Relaxed structures from a DFT study of Ni(EtCp)2 adsorbed on Al/Ni-terminated NiAl(110) precovered with 21.9 Ni per nm²

They can include metastable forms and reference structures, such as a clean host or a free molecule. Learned potentials proposed many of the starting structures, and made any amorphous part.

A slab (Al56C14H18Ni93), relaxed in rev-vdW-DF2 with the first 56 atoms held:
181
Lattice="14.112 0 0 -4.704 11.6418 0 0 0 27.5" pbc="T T F"
Ni 0 0 6
Ni 7.056 0 6
Al 4.704 0.832 6
Al 11.76 0.832 6
Ni 2.352 1.663 6
Ni 9.408 1.663 6
Al 0 2.495 6
Al 7.056 2.495 6
Ni 4.704 3.326 6
Ni 11.76 3.326 6
Al 2.352 4.158 6
Al 9.408 4.158 6
Ni 0 4.989 6
Ni 7.056 4.989 6
Al -2.352 5.821 6
Al 4.704 5.821 6
Ni 2.352 6.652 6
Ni 9.408 6.652 6
Al 0 7.484 6
Al 7.056 7.484 6
Ni -2.352 8.316 6
Ni 4.704 8.316 6
Al 2.352 9.147 6
Al 9.408 9.147 6
Ni 0 9.979 6
Ni 7.056 9.979 6
Al -2.352 10.81 6
Al 4.704 10.81 6
Ni 3.528 0 8.037
Ni 10.584 0 8.037
Al 1.176 0.832 8.037
Al 8.232 0.832 8.037
Ni 5.88 1.663 8.037
Ni 12.936 1.663 8.037
Al 3.528 2.495 8.037
Al 10.584 2.495 8.037
Ni 1.176 3.326 8.037
Ni 8.232 3.326 8.037
Al -1.176 4.158 8.037
Al 5.88 4.158 8.037
Ni 3.528 4.989 8.037
Ni 10.584 4.989 8.037
Al 1.176 5.821 8.037
Al 8.232 5.821 8.037
Ni -1.176 6.652 8.037
Ni 5.88 6.652 8.037
Al 3.528 7.484 8.037
Al 10.584 7.484 8.037
Ni 1.176 8.316 8.037
Ni 8.232 8.316 8.037
Al -1.176 9.147 8.037
Al 5.88 9.147 8.037
Ni -3.528 9.979 8.037
Ni 3.528 9.979 8.037
Al 1.176 10.81 8.037
Al 8.232 10.81 8.037
Al 7.025 2.458 10.043
Ni 4.711 3.336 10.012
Ni 11.758 3.334 10.007
Al 2.39 4.202 10.007
Al 9.435 4.189 10.033
Al 7.037 7.468 10.046
Al -2.334 10.827 10.042
Al 4.71 10.819 10.041
Ni 0.023 0 10.104
Ni 7.073 0.005 10.123
Al 4.722 0.827 10.058
Al 11.791 0.83 10.085
Ni 9.386 1.65 10.079
Ni 2.312 1.657 10.08
Al -0.045 2.44 10.079
Ni 0.02 4.988 10.074
Ni 7.087 4.999 10.079
Al 4.693 5.841 10.058
Al 11.744 5.837 10.054
Ni 9.384 6.642 10.142
Ni 2.332 6.659 10.132
Al -0.018 7.472 10.055
Ni -2.333 8.349 10.141
Ni 4.725 8.344 10.138
Al 2.352 9.149 10.066
Al 9.41 9.135 10.065
Ni 7.022 9.945 10.092
Ni -0.025 9.952 10.121
Ni 1.213 3.385 11.829
Ni 8.23 3.331 11.854
Ni 3.539 0.024 11.991
Ni 10.57 0.016 11.98
Al 3.532 2.514 11.993
Al 10.572 2.503 12.009
Al -1.154 4.098 12.003
Al 5.898 4.158 12.009
Ni -1.21 6.643 12.001
Ni 5.865 6.652 12.012
Ni 1.143 8.24 11.989
Ni 8.183 8.19 11.987
Ni -3.49 10.111 11.975
Ni 3.555 10.079 11.989
Al 8.219 10.692 12.043
Ni 5.848 1.648 12.129
Ni 3.55 4.987 12.063
Ni 10.638 4.971 12.07
Al 3.525 7.538 12.132
Al 10.57 7.544 12.129
Al 1.163 10.757 12.102
Al 8.234 0.925 12.347
Al 1.165 5.779 12.329
Al 1.21 1.016 12.387
Ni 12.827 1.495 12.4
Al 8.248 5.729 12.4
Al 5.866 9.149 12.434
Al -1.187 9.151 12.433
Ni 0.008 3.183 13.907
Ni 4.698 3.346 13.896
Ni 11.756 3.325 13.916
Ni 9.42 11.307 13.945
Ni 7.065 3.3 13.984
Ni 2.316 3.368 13.95
Ni 9.379 3.41 13.973
Ni -2.367 11.095 14.033
Ni 3.485 1.417 14.133
Ni -1.155 5.256 14.098
Ni 5.904 5.288 14.13
Ni 2.297 7.173 14.12
Ni 9.36 7.198 14.14
Ni -0.018 7.26 14.063
Ni 7.051 7.284 14.086
Ni 8.238 9.256 14.144
Ni 4.697 11.086 14.065
Ni 2.374 11.19 14.074
Ni 7.046 11.169 14.078
Ni 10.543 1.426 14.154
Ni -2.341 7.234 14.174
Ni 4.719 7.234 14.188
Ni 3.509 9.142 14.195
Ni -3.552 9.172 14.163
Ni 1.169 9.215 14.182
Ni -0.027 11.132 14.16
Ni 3.523 5.269 14.49
Ni 10.587 5.284 14.494
Ni 5.851 1.437 14.603
Ni 1.114 5.223 14.636
Ni 8.267 1.445 14.707
Ni 8.18 5.269 14.741
Ni -1.189 9.187 14.773
Ni 5.889 9.205 14.767
Ni 1.255 1.433 15.011
Ni 12.866 1.457 14.976
H 8.97 9.815 16.527
C -0.768 2.308 16.738
C 0.71 2.267 16.765
H 1.337 3.147 16.909
H 12.768 3.225 16.861
C 1.104 0.886 17.071
C 12.871 0.962 17.052
C 14.016 0.1 17.294
H 2.113 0.548 17.3
H 11.842 0.686 17.282
H -2.767 9.759 17.266
C 9.243 10.267 17.509
H 0.183 4.924 18.007
C -3.576 9.629 18.004
H 10.398 8.548 18.143
H 8.395 10.038 18.177
Ni -0.024 1.533 18.73
H 1.091 6.235 18.777
C 0.493 5.336 18.979
H -3.246 10.065 18.96
H 2.244 4.087 19.27
H -0.415 5.652 19.514
C 1.302 4.325 19.794
H 12.52 3.581 20.006
C 0.589 3.044 20.115
C -0.826 2.835 20.204
H 2.292 1.614 20.439
C 1.218 1.793 20.432
C 13.046 1.471 20.558
C 0.204 0.824 20.699
H 12.073 1.006 20.691
H 1.608 4.794 20.747
H -4.339 11.424 20.962

A slab (Al56C14H18Ni93), relaxed in rev-vdW-DF2 with the first 56 atoms held:
181
Lattice="14.112 0 0 -4.704 11.6418 0 0 0 27.5" pbc="T T F"
Ni 0 0 6
Ni 7.056 0 6
Al 4.704 0.832 6
Al 11.76 0.832 6
Ni 2.352 1.663 6
Ni 9.408 1.663 6
Al 0 2.495 6
Al 7.056 2.495 6
Ni 4.704 3.326 6
Ni 11.76 3.326 6
Al 2.352 4.158 6
Al 9.408 4.158 6
Ni 0 4.989 6
Ni 7.056 4.989 6
Al -2.352 5.821 6
Al 4.704 5.821 6
Ni 2.352 6.652 6
Ni 9.408 6.652 6
Al 0 7.484 6
Al 7.056 7.484 6
Ni -2.352 8.316 6
Ni 4.704 8.316 6
Al 2.352 9.147 6
Al 9.408 9.147 6
Ni 0 9.979 6
Ni 7.056 9.979 6
Al -2.352 10.81 6
Al 4.704 10.81 6
Ni 3.528 0 8.037
Ni 10.584 0 8.037
Al 1.176 0.832 8.037
Al 8.232 0.832 8.037
Ni 5.88 1.663 8.037
Ni 12.936 1.663 8.037
Al 3.528 2.495 8.037
Al 10.584 2.495 8.037
Ni 1.176 3.326 8.037
Ni 8.232 3.326 8.037
Al -1.176 4.158 8.037
Al 5.88 4.158 8.037
Ni 3.528 4.989 8.037
Ni 10.584 4.989 8.037
Al 1.176 5.821 8.037
Al 8.232 5.821 8.037
Ni -1.176 6.652 8.037
Ni 5.88 6.652 8.037
Al 3.528 7.484 8.037
Al 10.584 7.484 8.037
Ni 1.176 8.316 8.037
Ni 8.232 8.316 8.037
Al -1.176 9.147 8.037
Al 5.88 9.147 8.037
Ni -3.528 9.979 8.037
Ni 3.528 9.979 8.037
Al 1.176 10.81 8.037
Al 8.232 10.81 8.037
Al -0.038 2.451 10.005
Al 7.03 2.464 10.031
Ni 4.706 3.318 10.007
Ni 11.753 3.316 10.012
Al 9.44 4.195 10.044
Al -0.017 7.467 10.044
Al 7.051 7.476 10.042
Al 4.723 10.827 10.046
Ni 7.08 0.01 10.143
Al 4.719 0.814 10.053
Al 11.771 0.81 10.058
Ni 2.331 1.663 10.073
Ni 9.378 1.653 10.079
Al 2.397 4.212 10.079
Ni 0.04 4.996 10.081
Ni 7.079 5.003 10.078
Al 4.673 5.822 10.083
Al 11.742 5.824 10.059
Ni 9.392 6.647 10.122
Ni 2.329 6.652 10.104
Ni -2.327 8.342 10.12
Ni 4.737 8.349 10.091
Al 9.408 9.145 10.066
Al 2.349 9.159 10.066
Ni -0.019 9.944 10.144
Ni 7.036 9.949 10.139
Al -2.334 10.822 10.055
Ni -4.684 11.635 10.133
Ni 1.139 3.266 11.828
Ni 8.235 3.319 11.854
Ni 3.562 0.006 12.002
Al 3.506 2.549 12.001
Al 10.565 2.493 12.009
Al -1.18 4.138 11.994
Al 5.892 4.149 12.007
Ni -1.186 6.627 11.992
Ni 5.894 6.635 11.979
Al 3.541 7.598 12.041
Ni 1.139 8.185 11.981
Ni 8.206 8.215 11.99
Ni -3.495 10.053 11.989
Ni 3.577 10.104 11.985
Ni 5.895 11.64 12.012
Ni 5.827 1.683 12.063
Ni 12.915 1.667 12.058
Ni 10.616 5.005 12.135
Al 10.597 7.538 12.099
Al 1.191 10.751 12.134
Al 8.235 10.757 12.134
Al 1.186 0.872 12.332
Al 8.229 5.726 12.345
Al 8.215 0.921 12.402
Ni 3.633 5.151 12.391
Al 1.14 5.635 12.388
Al -1.165 9.142 12.438
Al 5.894 9.143 12.433
Ni 0.036 3.279 13.949
Ni 4.709 3.321 13.911
Ni 11.766 3.302 13.896
Ni 2.344 3.462 13.905
Ni 2.34 6.982 13.944
Ni 7.086 3.237 13.971
Ni 9.399 3.347 13.985
Ni 0.015 7.192 14.036
Ni 3.507 1.389 14.096
Ni 10.561 1.359 14.13
Ni -1.132 5.229 14.137
Ni 4.714 7.12 14.075
Ni 9.386 7.095 14.069
Ni 7.062 7.202 14.065
Ni 3.523 9.032 14.133
Ni -2.334 11.027 14.064
Ni 4.709 11.005 14.086
Ni 2.4 11.087 14.148
Ni 9.463 11.112 14.125
Ni 5.921 5.221 14.152
Ni -2.326 7.155 14.157
Ni -3.521 9.072 14.179
Ni 1.2 9.114 14.181
Ni 8.25 9.145 14.198
Ni -0.013 11.05 14.179
Ni 7.04 11.053 14.191
Ni 5.878 1.361 14.48
Ni 12.942 1.376 14.48
Ni 1.238 1.423 14.638
Ni 10.614 5.208 14.611
Ni 8.284 1.377 14.741
Ni 8.197 5.202 14.707
Ni -1.165 9.099 14.778
Ni 5.869 9.083 14.766
Ni 1.097 5.212 15.016
Ni 3.597 5.191 14.964
H 2.291 8.478 16.523
C 3.127 4.326 16.724
H 3.709 3.412 16.838
C 1.65 4.363 16.763
H 1.026 3.481 16.909
C 3.604 5.674 17.032
C 1.259 5.74 17.079
H 4.635 5.944 17.254
H 0.254 6.081 17.327
C 2.459 6.53 17.292
H 4.629 8.352 17.376
C 2.485 8.005 17.513
H 2.305 1.714 17.921
H 1.627 8.292 18.144
C 3.796 8.547 18.072
H 3.734 9.636 18.203
H 1.557 0.332 18.735
Ni 2.423 5.085 18.72
C 2.094 1.274 18.908
H 4.043 8.092 19.044
H 0.282 2.397 19.312
H 3.057 1.027 19.377
C 1.262 2.213 19.784
H 4.112 3.125 19.986
C 1.903 3.534 20.101
C 3.303 3.824 20.188
C 1.203 4.745 20.421
H 0.121 4.861 20.431
C 3.464 5.198 20.546
H 1.037 1.706 20.74
H 4.41 5.717 20.679
C 2.159 5.771 20.689
H 1.938 6.802 20.951

A slab (Al56C14H18Ni93), relaxed in rev-vdW-DF2 with the first 56 atoms held:
181
Lattice="14.112 0 0 -4.704 11.6418 0 0 0 27.5" pbc="T T F"
Ni 0 0 6
Ni 7.056 0 6
Al 4.704 0.832 6
Al 11.76 0.832 6
Ni 2.352 1.663 6
Ni 9.408 1.663 6
Al 0 2.495 6
Al 7.056 2.495 6
Ni 4.704 3.326 6
Ni 11.76 3.326 6
Al 2.352 4.158 6
Al 9.408 4.158 6
Ni 0 4.989 6
Ni 7.056 4.989 6
Al -2.352 5.821 6
Al 4.704 5.821 6
Ni 2.352 6.652 6
Ni 9.408 6.652 6
Al 0 7.484 6
Al 7.056 7.484 6
Ni -2.352 8.316 6
Ni 4.704 8.316 6
Al 2.352 9.147 6
Al 9.408 9.147 6
Ni 0 9.979 6
Ni 7.056 9.979 6
Al -2.352 10.81 6
Al 4.704 10.81 6
Ni 3.528 0 8.037
Ni 10.584 0 8.037
Al 1.176 0.832 8.037
Al 8.232 0.832 8.037
Ni 5.88 1.663 8.037
Ni 12.936 1.663 8.037
Al 3.528 2.495 8.037
Al 10.584 2.495 8.037
Ni 1.176 3.326 8.037
Ni 8.232 3.326 8.037
Al -1.176 4.158 8.037
Al 5.88 4.158 8.037
Ni 3.528 4.989 8.037
Ni 10.584 4.989 8.037
Al 1.176 5.821 8.037
Al 8.232 5.821 8.037
Ni -1.176 6.652 8.037
Ni 5.88 6.652 8.037
Al 3.528 7.484 8.037
Al 10.584 7.484 8.037
Ni 1.176 8.316 8.037
Ni 8.232 8.316 8.037
Al -1.176 9.147 8.037
Al 5.88 9.147 8.037
Ni -3.528 9.979 8.037
Ni 3.528 9.979 8.037
Al 1.176 10.81 8.037
Al 8.232 10.81 8.037
Ni 0.007 0.011 10.012
Ni 7.052 0.008 10.008
Al 4.73 0.862 10.033
Al 11.797 0.876 10.006
Al 2.333 4.142 10.046
Al 0.006 7.494 10.042
Al 7.074 7.502 10.041
Al -2.384 10.773 10.045
Ni 2.382 1.673 10.079
Ni 9.428 1.662 10.074
Al -0.011 2.516 10.058
Al 7.04 2.511 10.054
Ni 4.679 3.316 10.142
Ni 11.74 3.333 10.132
Al 9.389 4.146 10.055
Ni 0.021 5.019 10.138
Ni 7.075 5.023 10.141
Al -2.352 5.823 10.066
Al 4.705 5.809 10.065
Ni 2.318 6.62 10.092
Ni 9.383 6.626 10.12
Ni -2.335 8.321 10.123
Ni 4.727 8.316 10.102
Al 2.383 9.147 10.086
Al 9.427 9.144 10.058
Ni -0.022 9.966 10.08
Ni 7.015 9.973 10.079
Al 4.658 10.757 10.079
Ni 10.62 0.06 11.828
Ni 3.526 0.007 11.855
Al 1.195 0.832 12.009
Al 8.252 0.773 12.004
Ni 1.16 3.327 12.012
Ni 8.197 3.317 12.001
Ni 3.479 4.866 11.987
Ni 10.551 4.914 11.988
Ni -1.15 6.754 11.989
Ni 5.916 6.786 11.974
Al 3.514 7.368 12.042
Ni 1.162 8.333 11.981
Ni 8.244 8.341 11.99
Al 1.165 10.819 12.012
Al 8.236 10.831 11.992
Ni 5.932 1.643 12.066
Ni 12.958 1.661 12.061
Al -1.179 4.212 12.132
Al 5.865 4.217 12.129
Al 10.571 7.429 12.099
Ni -3.561 9.961 12.138
Al 10.573 2.453 12.331
Al -1.173 9.242 12.346
Al 3.544 2.405 12.4
Al 1.162 5.824 12.434
Al 8.22 5.825 12.431
Al 5.913 9.332 12.381
Ni 3.418 9.812 12.408
Ni -0.006 0.023 13.897
Ni 7.052 0.001 13.921
Ni 11.724 0.047 13.947
Ni 4.715 7.986 13.943
Ni 4.71 11.503 13.907
Ni 4.674 0.087 13.974
Ni 7.041 7.773 14.029
Ni -2.344 11.619 13.986
Ni 8.252 1.934 14.098
Ni 1.199 1.966 14.131
Ni 4.655 3.877 14.142
Ni 9.39 3.938 14.062
Ni 11.705 3.853 14.121
Ni 2.346 3.962 14.087
Ni 3.533 5.934 14.143
Ni -0.007 7.765 14.065
Ni 2.343 7.848 14.08
Ni -2.331 7.871 14.07
Ni 8.189 9.737 14.132
Ni 0.015 3.913 14.189
Ni 7.067 3.913 14.174
Ni -1.195 5.821 14.195
Ni 5.856 5.85 14.161
Ni 10.577 5.894 14.179
Ni 9.382 7.812 14.158
Ni 1.136 9.745 14.162
Ni 12.931 1.948 14.486
Ni 5.882 1.962 14.485
Ni 10.522 1.901 14.637
Ni -3.558 9.758 14.616
Ni 3.476 1.947 14.74
Ni -1.141 9.764 14.709
Ni 1.185 5.883 14.766
Ni 8.219 5.867 14.77
Ni 3.458 9.777 14.99
Ni 5.959 9.754 15
H 4.336 6.472 16.481
C 3.948 10.607 16.761
C 5.425 10.573 16.768
H 3.372 11.521 16.908
H 6.044 11.459 16.909
C 5.831 9.187 17.04
C 3.485 9.258 17.068
H 6.845 8.847 17.248
H 6.692 6.441 17.297
C 4.637 8.395 17.277
H 2.462 8.975 17.313
C 4.575 6.918 17.475
C 5.859 6.286 18.003
H 5.731 5.2 18.114
H 3.711 6.674 18.116
H 7.965 10.864 18.284
Ni 4.764 9.79 18.736
H 6.148 6.706 18.979
H 13.67 0.423 19.119
H 11.274 1.093 19.3
C 8.194 11.297 19.269
C 11.656 0.265 19.92
H 8.632 10.504 19.892
H 8.725 0.619 20.011
C 5.831 10.944 20.185
C 4.435 11.275 20.213
H 6.86 8.974 20.532
C 5.937 9.547 20.489
C 3.69 10.1 20.529
H 2.609 10.028 20.612
C 4.621 9.024 20.687
H 11.944 0.727 20.883
H 4.372 7.992 20.921

A slab (Al56C14H18Ni93), relaxed in rev-vdW-DF2 with the first 56 atoms held:
181
Lattice="14.112 0 0 -4.704 11.6418 0 0 0 27.5" pbc="T T F"
Ni 0 0 6
Ni 7.056 0 6
Al 4.704 0.832 6
Al 11.76 0.832 6
Ni 2.352 1.663 6
Ni 9.408 1.663 6
Al 0 2.495 6
Al 7.056 2.495 6
Ni 4.704 3.326 6
Ni 11.76 3.326 6
Al 2.352 4.158 6
Al 9.408 4.158 6
Ni 0 4.989 6
Ni 7.056 4.989 6
Al -2.352 5.821 6
Al 4.704 5.821 6
Ni 2.352 6.652 6
Ni 9.408 6.652 6
Al 0 7.484 6
Al 7.056 7.484 6
Ni -2.352 8.316 6
Ni 4.704 8.316 6
Al 2.352 9.147 6
Al 9.408 9.147 6
Ni 0 9.979 6
Ni 7.056 9.979 6
Al -2.352 10.81 6
Al 4.704 10.81 6
Ni 3.528 0 8.037
Ni 10.584 0 8.037
Al 1.176 0.832 8.037
Al 8.232 0.832 8.037
Ni 5.88 1.663 8.037
Ni 12.936 1.663 8.037
Al 3.528 2.495 8.037
Al 10.584 2.495 8.037
Ni 1.176 3.326 8.037
Ni 8.232 3.326 8.037
Al -1.176 4.158 8.037
Al 5.88 4.158 8.037
Ni 3.528 4.989 8.037
Ni 10.584 4.989 8.037
Al 1.176 5.821 8.037
Al 8.232 5.821 8.037
Ni -1.176 6.652 8.037
Ni 5.88 6.652 8.037
Al 3.528 7.484 8.037
Al 10.584 7.484 8.037
Ni 1.176 8.316 8.037
Ni 8.232 8.316 8.037
Al -1.176 9.147 8.037
Al 5.88 9.147 8.037
Ni -3.528 9.979 8.037
Ni 3.528 9.979 8.037
Al 1.176 10.81 8.037
Al 8.232 10.81 8.037
Al 7.028 2.459 10.041
Ni 4.713 3.334 10.011
Ni 11.757 3.333 10.005
Al 2.394 4.204 10.012
Al 9.436 4.19 10.035
Al 7.037 7.467 10.045
Al -2.335 10.827 10.045
Al 4.71 10.82 10.04
Ni 0.024 0.001 10.106
Ni 7.073 0.007 10.125
Al 4.721 0.826 10.057
Al 11.791 0.83 10.083
Ni 2.312 1.657 10.08
Ni 9.387 1.651 10.079
Al -0.044 2.439 10.079
Ni 0.021 4.987 10.075
Ni 7.086 4.999 10.079
Al 4.691 5.839 10.061
Al 11.743 5.836 10.054
Ni 9.384 6.643 10.14
Ni 2.332 6.659 10.13
Al -0.018 7.471 10.054
Ni -2.332 8.349 10.141
Ni 4.725 8.345 10.133
Al 9.411 9.136 10.065
Al 2.351 9.151 10.065
Ni 7.022 9.944 10.092
Ni -0.025 9.952 10.123
Ni 1.214 3.385 11.827
Ni 8.232 3.331 11.855
Ni 3.54 0.025 11.994
Ni 10.569 0.017 11.978
Al 3.532 2.517 11.992
Al 10.574 2.505 12.009
Al -1.158 4.095 11.999
Al 5.899 4.157 12.009
Ni -1.212 6.643 11.998
Ni 5.866 6.649 12.011
Ni 1.142 8.239 11.987
Ni 8.183 8.188 11.985
Ni -3.491 10.107 11.981
Ni 3.555 10.081 11.988
Al 8.222 10.692 12.041
Ni 5.848 1.653 12.118
Ni 3.553 5 12.087
Ni 10.637 4.976 12.077
Al 3.527 7.545 12.123
Al 10.571 7.546 12.129
Al 1.165 10.758 12.104
Al 1.159 5.775 12.328
Al 8.232 0.925 12.353
Al 1.215 1.017 12.396
Ni 12.833 1.5 12.387
Al 8.247 5.728 12.397
Al 5.868 9.149 12.425
Al -1.186 9.152 12.434
Ni 0.007 3.179 13.901
Ni 4.698 3.342 13.896
Ni 11.759 3.316 13.919
Ni 2.316 3.365 13.948
Ni 9.425 11.298 13.945
Ni 7.067 3.294 13.982
Ni 9.382 3.403 13.977
Ni -2.363 11.089 14.041
Ni 3.485 1.413 14.132
Ni 10.543 1.417 14.147
Ni -1.155 5.249 14.084
Ni 5.905 5.28 14.133
Ni 2.301 7.155 14.103
Ni 9.363 7.188 14.138
Ni -0.016 7.252 14.06
Ni 7.053 7.273 14.085
Ni 8.241 9.245 14.141
Ni 4.697 11.076 14.063
Ni 2.377 11.178 14.08
Ni 7.042 11.155 14.071
Ni -2.34 7.224 14.174
Ni 4.717 7.219 14.18
Ni 3.511 9.129 14.188
Ni -3.549 9.164 14.175
Ni 1.172 9.203 14.182
Ni -0.025 11.121 14.162
Ni 3.526 5.256 14.531
Ni 10.59 5.273 14.508
Ni 5.853 1.429 14.586
Ni 1.112 5.211 14.642
Ni 8.268 1.437 14.71
Ni 8.182 5.261 14.74
Ni -1.187 9.176 14.773
Ni 5.889 9.191 14.756
Ni 1.256 1.433 15.013
Ni 12.869 1.435 14.96
H 0.206 4.667 16.627
C 13.324 0.525 16.706
C 0.691 0.55 16.734
H 8.032 11.255 16.803
H -3.404 11.299 16.873
C 12.855 1.874 17.032
C 1.085 1.907 17.118
H 11.823 2.153 17.24
H 11.901 4.605 17.182
C -0.105 2.708 17.329
H 2.094 2.23 17.374
C -0.116 4.177 17.583
H 9.387 9.521 17.797
C -1.469 4.752 17.984
H -1.389 5.834 18.157
H 0.67 4.43 18.314
H 8.694 8.072 18.537
Ni -0.134 1.232 18.721
C 9.161 9.041 18.761
H 12.259 4.282 18.903
H 7.267 10.041 19.105
H 10.115 8.841 19.269
C 8.231 9.899 19.621
H -3.107 10.971 20.012
C 8.773 11.243 20.017
C -3.967 11.612 20.192
H 11.602 0.807 20.289
C 12.688 0.757 20.338
H 7.988 9.346 20.548
C 0.793 1.339 20.607
C -0.549 1.825 20.7
H 1.696 1.907 20.812
H -0.848 2.829 20.989
